* RbLiRhF$_{6}$ (P312, No. 149): GGA-PBEsol V/N 16.2 Å^3/atom
* ZrMoS2Te2 (Cm), sheet, 1 layer: r2SCAN+D3(BJ) avg. NN distance r$_{NN}$ 2.563 Å, geometric thickness (center to center of the outermost atoms) 3.428 Å, cell length a 3.526 Å, lattice constant b 6.169 Å
* Pb$_{3}$SnS$_{3}$Se (R3m, No. 160), (11$\bar{2}$0) slab, thickness t = 8.4 Å: r²SCAN E$_{vac}$ − E$_{CBM}$ 3.21 eV
* ScZrRuFe (F-43m): HSE03 calculated band gap E$_{g}$ 0.00 eV
* Bi2Ge3O9 (P63/m), B substituting for Ge, 1 in 6: PBEsol+U net μ$_{spin}$ per cell 0.998 Bohr magnetons, largest local spin magnetic moment μ$_{spin}$ 0.371 Bohr magnetons
* Zn$_{2}$Ga$_{2}$Al$_{3}$ (C2/m, No. 12), (100) slab, thickness t = 17.1 Å: GGA-PBEsol calculated band gap E$_{g}$ 0.00 eV
* MgMoSe$_{4}$ (P2/c, No. 13): GGA-PBEsol density of electronic states g(E) within roughly 0.4 eV on either side of the Fermi level 0.468 states/eV per atom
* perovskite YGaO$_{3}$ (Pnma, No. 62), C substituting for O (4-fold site), 1 in every 24 substituted: r²SCAN net μ$_{spin}$ per cell 2 Bohr magnetons, largest local spin magnetic moment μ$_{spin}$ 1.095 Bohr magnetons
* KLi2LuSb2 (C2/m): GGA-PBEsol hole effective mass (harmonic mean over directions) 0.356 m₀, modulus of rigidity (Hill average) 21.32 GPa, E$_{Hill}$ 50.83 GPa, isotropic Poisson ratio (VRH) 0.192, isotropic aggregate V$_{P}$ 3.340 km s⁻¹, transverse elastic wave velocity in the polycrystal 2.062 km s⁻¹
* AgNCO (R-3), Cr substituting for Ag, 1 in 6: HSE c 5.696 Å, average distance from the impurity site to the 2 nearest atoms 2.143 Å, change in cell volume per atom -1.578 %
* YNi$_{4}$Cu$_{8}$ (C2/m, No. 12), neutral Ni on the Cu site (14-fold site), 26-atom supercell: OFR2 density of electronic states g(E) within roughly 0.4 eV on either side of the Fermi level 0.677 states/eV per atom
* AgAs$_{2}$ (P2$_{1}$/c, No. 14), (110) slab, thickness t = 11.9 Å: HSE WF 5.15 eV